DFT results

Within r2SCAN+rVV10, a neutral Te atom on Si's site in clean Si(001)-(2×1) with a top layer of P (2.36 nm² surface cell) (remark: this method missed its lab check; includes a rearrangement of the surface) is found to have a segregation energy from the ninth atomic layer to the fourth atomic layer (between the dimer rows) (negative if favourable) of -0.34 eV.